DFT results

AlGa₇B₁₆ [P6/mmm]
functional: PBEsol
density of states within about 0.4 eV of the Fermi energy: 0.155 states/eV per atom